Crystal, Symmetry, Case, Theory, Remark, Result
monoclinic ZrO2, P21/c, "Al–Al defect pair (Al_Zr–Al_Zr), charge 0, atom: O with 1 O at 1.48 Å, 1 Al at 1.87 Å and 1 Zr at 2.38 Å, 1.9 Å from the defect", r2SCAN meta-GGA, -, QTAIM atomic charge of O in the ground state -0.81 e; change in O Bader charge relative to the perfect crystal 0.55 e
"layered hexagonal GaN co-doped with 8.33 cat% Be and 8.33 cat% Sn, held flat", -, "σ = 0, single SQS configuration, Ga40Be4Sn4N48", r2SCAN+rVV10, the same calculation in HSE06 missed its lab check, theoretical energy band gap (counting any defect levels) 1.51 eV
α-cristobalite SiO2(101) with 4.9 NH2 per nm², -, "reaction N-H* + SiH(NMe2)3 → N-SiH(NMe2)2* + HNMe2 (first ligand exchange), 1.63 nm² cell", transition-state theory on r2SCAN+rVV10, "this method missed its lab check on barriers; the surface is metastable, as it has a lower form", lg(k/s⁻¹) for passage over the barrier from the adsorbed state at 100 °C -7.8; lg(k/s⁻¹) for passage over the barrier from the adsorbed state at 200 °C -3.6; lg(k/s⁻¹) for passage over the barrier from the adsorbed state at 300 °C -0.9; lg(k/s⁻¹) for passage over the barrier from the adsorbed state at 400 °C 1.0
amorphous In-Ga-Zn-O (In:Ga:Zn = 2:3:1), -, "O atom (neighbours Ga at 1.86 Å (which has 4 O), Ga at 1.90 Å (4 O), Ga at 2.09 Å (5 O)), sample 7, generated by quenching, no defect introduced, smeared by 1 eV, energy axis anchored to the peak position measured for ZnO", r2SCAN with half a core hole, such values missed their lab check; a learned potential made the glass, X-ray absorption onset E_onset at the O K edge (0.25 Mb criterion) 532.93 eV; intensity-weighted mean energy of the O K-edge absorption (528–548 eV) 538.79 eV; 1st peak energy in O K-XANES (of 3 peaks) 535.3 eV; photon energy of O K-edge absorption peak 2 of 3 537.3 eV; hν at O K-edge XAS peak 3 of 3 541.1 eV
cubic Y2O3, Ia-3, "Sb-on-Y substitution (Sb_Y), 6-coordinate Y site, mean Y–O bond length 2.28 Å, spin-only moments 0 μB (charge 0) and 1 μB (charge -1), charge -1 in a higher-lying local minimum", r2SCAN meta-GGA, one charge is never the lowest (negative U); from an extrapolated curve; such values missed their lab check, "Franck–Condon energy E_FC in final charge state -1, from the ground-state geometry of initial charge state 0 1.66 eV; S_HR in charge state -1, from the geometry of charge state 0 75"
OH⁻-mediated Sc–O bond cleavage in the Sc(OH)2(H2O)-OSi(OH)3 cluster model of scandium silicate in aqueous solution, -, "3 additional explicit water molecules, 1 M etchant, hydrolysis", PBE0-D3(BJ)/SMD//B3LYP-D4, "this method missed its lab check; the metal has fewer neighbors than in many solids, so may react far more easily than its film; the metal may hold too few waters; ωB97M-V's barriers on metals are below measured ones; forms with a further bridge, which can be much lower, were left out", "effective activation Gibbs energy at 25 °C (maximum rise above the lowest preceding minimum, reactants included) 41.0 kJ mol⁻¹; log10 of the pseudo-first-order Eyring rate constant per bond in s⁻¹ at 25 °C and 1 mol/L etchant 5.6"
CuAl2, I4/mcm, "cleavage along the (110) plane, C16, cut across a 1.35 Å spacing, both faces Al-terminated with 1 and 2 Al per cell in the outer layers", r2SCAN meta-GGA, -, rigid decohesion energy at an opening of 0.15 Å 0.085 J m-2; rigid decohesion energy at an opening of 0.3 Å 0.283 J m-2; rigid decohesion energy at an opening of 0.45 Å 0.529 J m-2; rigid decohesion energy at an opening of 0.52 Å 0.648 J m-2; rigid decohesion energy at an opening of 0.6 Å 0.784 J m-2; rigid decohesion energy at an opening of 0.8 Å 1.111 J m-2
bare Ge(111)-(2×2) surface with adatoms, -, "reaction Si(SiH3)4(g) → Si(SiH3)3* + SiH3* (dissociative adsorption; Si(SiH3)3 goes to the Ge adatom and SiH3 to the Ge rest atom) at an adatom and the nearest rest atom (bare Ge and bare Ge), surface cell area 1.66 nm²", transition-state theory on HSE06-D3(BJ)//r2SCAN+rVV10, r2SCAN+rVV10 missed its lab check on barriers, common logarithm of the rate constant in s⁻¹ for the adsorbed reactant to cross the barrier at 300 °C 6.6; common logarithm of the rate constant in s⁻¹ for the adsorbed reactant to cross the barrier at 400 °C 7.3; common logarithm of the rate constant in s⁻¹ for the adsorbed reactant to cross the barrier at 500 °C 7.9
SiO2 on (001) silicon (model 3), -, Si atom (bonded to 4 Si at 2.45 to 2.50 Å; 1.7 Å from the defect's centre; 3.4 Å into the Si from the interface) at a Si vacancy with added H (charge -1; 3.0 Å into the Si from the interface) in a stack, PBEsol ΔSCF on HSE06 geometries, atoms' shifts narrowly missed their lab check; one small model of the interface; atoms move off their sites; the frozen core made Si's shifts 12% too large in test molecules, Si 2p CLS vs. the same atom with the defect absent -0.15 eV; Si 2p initial-state shift referenced to the same atom without the defect 0.13 eV; final-state contribution to the Si 2p core-level shift relative to the same atom without the defect -0.28 eV
reaction Ir(C2H4)2(acac)* → Ir(C2H4)2* + acac* on Ir(111) precovered with 7.4 Si per nm², -, "1.61 nm² cell, acac: acetylacetonate", harmonic transition-state theory on r2SCAN+rVV10//rev-vdW-DF2, "the same calculation in rev-vdW-DF2 missed its lab check on clean surfaces' barriers; may be too fast, as any rise to the separated fragments isn't counted", log10 k_fwd (s⁻¹) at 200 °C 9.1; log10 k_fwd (s⁻¹) at 300 °C 9.7; log10 k_fwd (s⁻¹) at 400 °C 10.1; common logarithm of the reaction probability per molecule striking the surface from the gas at 300 °C 0.0
solid Hg(S2CNMe2)2, -, "molecular crystal in the C2/c structure, primitive cell of 2 formula units", PBE0-D4//rev-vdW-DF2, the same calculation in rev-vdW-DF2 missed its lab check on differences between like compounds; the molecule's bonding changes as it leaves the crystal, sublimation energy excluding zero-point and thermal contributions 156.8 kJ mol⁻¹; molar sublimation enthalpy Δ_subH_m(298 K) 152.7 kJ mol⁻¹; D4 dispersion correction to the static sublimation energy 144.4 kJ mol⁻¹
C, Fd-3m, "Ni on C's site, charge -2, spin 1, about C3v symmetry, nucleus: C with 4 C at 1.53 to 1.55 Å, 3.92 Å from the atom with the most spin, mean of 6 alike", DD-PBE0 on HSE06 geometries, -, carbon-13 contact hyperfine coupling 12.7 MHz; b(¹³C) (where A∥ = a + 2b) 1.24 MHz; atomic spin population (Voronoi partitioning) 0.019 electrons
a-In-Zn-O (cation ratio In:Zn = 5:1), -, "O atom (bonded to 3 In and 1 Zn; 3.88 Å from the defect) at an O vacancy holding two H (charge 0; as two H on metals; the missing O was bonded to 2 In and 1 Zn; nearest metals Zn at 1.9 Å, In at 2.2 Å, In at 2.4 Å, Zn at 3.2 Å and In at 3.4 Å)", r2SCAN meta-GGA, such values missed their lab check; a learned potential made the glass; the structure isn't a minimum in HSE06, ¹⁷O QCC (C_Q) 1.66 MHz; EFG asymmetry parameter η 0.55
gaseous SnH2(AsH3), -, name: (arsine)dihydridotin, binary-encounter-Bethe (BEB) theory on G0W0 levels//ωB97X-D3(BJ), not checked against measurements, total ionisation cross section σ_ion for 10 eV electrons 0.795 Å²; total ionisation cross section σ_ion for 12 eV electrons 2.03 Å²; total ionisation cross section σ_ion for 15 eV electrons 3.95 Å²; total ionisation cross section σ_ion for 20 eV electrons 6.98 Å²; total ionisation cross section σ_ion for 30 eV electrons 10.2 Å²; total ionisation cross section σ_ion for 50 eV electrons 11.6 Å²
"SiH2Br2 adsorbate on Mo5Si3(110), Si-terminated", -, -, detailed balance with unit sticking on rev-vdW-DF2, this method missed its lab check on binding energies, log10 of the thermal desorption rate constant k_des in s⁻¹ at 200 °C 1.4; log10 of the thermal desorption rate constant k_des in s⁻¹ at 300 °C 4.0; log10 of the thermal desorption rate constant k_des in s⁻¹ at 400 °C 5.9
a-In-Zn-O (cation ratio In:Zn = 1:3), -, "In atom (with a share of the trapped electrons; neighbours O at 2.09, 2.13, 2.16 and 2.63 Å; nearest metal Zn at 2.65 Å; 3.57 Å from the defect) at interstitial H (charge -1; as a hydroxyl; nearest metals Zn at 2.3 Å, Zn at 2.4 Å, Zn at 2.5 Å, Zn at 2.5 Å and Zn at 2.5 Å)", r2SCAN meta-GGA, "not checked against measurements; a learned potential made the glass; it may ionize in a larger cell; metals trap two of the electrons, and in HSE06 such forms are almost never as stable as charge +1; without the cell's charged background, about 0.2 eV higher per unit of positive charge; with the core hole its sign may differ", "initial-state ΔBE(In 1s) vs. the In mean in the defect-free film 0.31 eV; In 1s binding energy shift without final-state effects, relative to the same atom in the absence of the defect 0.10 eV"
CH2NC on Al/Ru-terminated RuAl(110), -, -, rev-vdW-DF2, this method missed its lab check, "formation energy taking CH4(g), NH3(g) and H2(g) as reference states 2.81 eV"
"hydroxylated α-Al2O3(0001), with 15.3 bridging OH per nm²", -, "C atom (in a molecule with no bond to the surface; bonded to 3 H and C) of intact adsorbed SiMe3(OEt), coverage 0.73 per nm²", r2SCAN ΔSCF on r2SCAN+rVV10 geometries, "its lab check passed, but had no case like this", "C 1s BE (vs. E_vac of the adsorbate-free surface, one-point calibration to experiment) 289.70 eV"
Si42C10O64 model of amorphous silicon oxycarbide containing 9 at.% carbon and no hydrogen, -, "reaction Si-O + H2S → Si-SH + H-O of one molecule with one Si-O bond, at a typical Si–O–Si linkage of 134°, breaking bond 1.63 Å, target Si bonded to 4 O, leaving O to 2 Si", r2SCAN+rVV10, the glass is a bond-switching model, "zero-point correction ΔE_ZPE for the intact molecule adjacent to the bond before reaction (vs. isolated molecule and pristine glass) 0.04 eV; zero-point correction to E_TS, with the free gas and the empty glass as reference 0.02 eV; ZPE correction to the reaction energy (from the gas-phase molecule and pristine glass) 0.16 eV"
low-density a-InGaZnO4 model with ρ = 5.24 g·cm⁻³, -, "Ga atom (bonded to 4 O; 3.85 Å from the defect) at an O vacancy with one H 2.3 Å away (charge +1; as H on metal; the missing O was bonded to 1 In, 1 Ga and 1 Zn; the metals nearest to the vacant site are In at 2.1 Å, Zn at 2.4 Å, Ga at 3.3 Å, In at 3.5 Å and Zn at 3.7 Å)", LAK on r2SCAN geometries, such values missed their lab check; a learned potential made the glass; includes a lasting rearrangement of the glass, ⁷¹Ga quadrupolar coupling constant C_Q -17.3 MHz
reaction Al(N(CH3)2)(hfac)* → Al(hfac)* + N(CH3)2* on Al/Cu-terminated η2-CuAl(001) (axes b < c < a), -, hfac: hexafluoroacetylacetonate, rev-vdW-DF2, this method puts whole depositions too far uphill, reaction energy at infinite separation of the adsorbed species 0.66 eV
reaction Rh(cyclo[CH2CHCHCHCHCH])(MeCp)* → Rh(MeCp)* + cyclo[CH2CHCHCHCHCH]* on Rh(100), -, -, RPBE//rev-vdW-DF2, "this method puts whole depositions too far uphill; a bond is so stretched that an adsorbate may be little more than its pieces; a ligand is bound by another atom than usual; an adsorbate's ring lies on the surface, and has nearly left its metal", reaction energy at infinite separation of the adsorbed species -0.37 eV
elementary reaction TiF4* → TiF3* + F* on the Si-terminated (111) surface of C54-phase TiSi2 at a preadsorbed I coverage of 5.9 nm⁻², -, 1.36 nm² surface supercell, harmonic transition-state theory on rev-vdW-DF2, "this method missed its lab check on clean surfaces' barriers; the layer has a lower arrangement that the search missed; the surface itself rearranges; a lower path, on which other bonds change too, may exist; DFT didn't follow the whole path; may be too fast, as any rise to the separated fragments isn't counted", "log10 k_fwd (s⁻¹) at 200 °C -9.1; log10 k_fwd (s⁻¹) at 300 °C -5.7; log10 k_fwd (s⁻¹) at 400 °C -3.3; log10(reaction probability per collision from the gas) at 300 °C, site blocking by the layer ignored -18.6"
N2O* → NO* + N* on Ru(0001) already carrying 4.9 × 10¹⁴ C2H5/cm², -, 1.02 nm² surface supercell, harmonic transition-state theory on rev-vdW-DF2, "this method missed its lab check on clean surfaces' barriers; the layer has a lower arrangement that the search missed; the layer rearranges into a higher form than its reference, and a lower one may exist; the search may have missed a lower arrangement of the layer; any barrier to entering the layer is left out", "log10(reaction probability per collision from the gas) at 300 °C, site blocking by the layer ignored 0.0"